Calculated properties

orthorhombic CsKTlTaSe4 (I222) by hybrid DFT (HSE06) → mean interatomic distance between cesium and its 4 nearest neighbouring atoms 3.645 Å
orthorhombic ordered Cs0.5Rb0.5HPo (Amm2) by DFT (r2SCAN) → mean interatomic distance between cesium and its 4 nearest neighbouring atoms 3.356 Å